DFT results

In3TaS4 [I-43m, No. 217] | r2SCAN+rVV10 | formation energy -0.6 eV atom⁻¹
GdWB4 [P6/mmm, No. 191] | r2SCAN | formation energy -0.4 eV atom⁻¹
MgCr2TiO6 [R3, No. 146] | r2SCAN+U | formation energy -2.8 eV atom⁻¹
K2Cu3Te3 [P4/nmm, No. 129] | r2SCAN | formation energy -0.5 eV atom⁻¹
defect chalcopyrite CdIn2Te4 [I-4, No. 82] | HSE06+D3 | formation energy -0.4 eV atom⁻¹
CaYO(BO3) [Pnma, No. 62] | r2SCAN | formation energy -3.4 eV atom⁻¹
AlPO4 [P-421c] | r2SCAN | formation energy -2.8 eV atom⁻¹ [experiment: AlPO4 (phase not stated): formation enthalpy -1733.8 kJ/mol (single crystal, 298 K)]
CONCl [P2_1, No. 4] | r2SCAN+D4 | formation energy -0.1 eV atom⁻¹
KAu2P3 [C2/c, No. 15] | r2SCAN+rVV10 | formation energy -0.3 eV atom⁻¹
MnCrN2 [I-42d, No. 122] | r2SCAN+rVV10 | formation energy -0.6 eV atom⁻¹
TlCdF3 [Pnma, No. 62] | r2SCAN+rVV10 | formation energy -2.2 eV atom⁻¹
NiPt(BO3)2 [R-3, No. 148] | PBE | formation energy -1.5 eV atom⁻¹
Cd2Mn5Fe2S10 [P1, No. 1] | r2SCAN+rVV10 | formation energy -0.9 eV atom⁻¹
RbNiCl3 [Pm-3m] | r2SCAN+U | formation energy -1.5 eV atom⁻¹
UVN3 [Pnma, No. 62] | r2SCAN | formation energy -1.3 eV atom⁻¹
NaMn3O6 [C2/m, No. 12] | PBE | formation energy -1.7 eV atom⁻¹
SbO2F [Cc] | r2SCANh | formation energy -1.7 eV atom⁻¹
Ti2FeSi2 [P4/mbm, No. 127] | r2SCAN | formation energy -0.7 eV atom⁻¹
1T-Lu2CCl2 [P-3m1, No. 164] | r2SCAN+rVV10 | formation energy -1.9 eV atom⁻¹
Na3PSe2S2 [P21212] | r2SCAN | formation energy -1.0 eV atom⁻¹
LiIrPtZn [I4/mmm, No. 139] | r2SCAN+rVV10 | formation energy -0.3 eV atom⁻¹
NaLiV2O6 [C2, No. 5], ISPIN = 1 | r2SCAN | formation energy -2.5 eV atom⁻¹
La2CuAuGa4 [Amm2] | r2SCAN | formation energy -0.7 eV atom⁻¹
YIrSn [Pnma] | r2SCAN | formation energy -0.9 eV atom⁻¹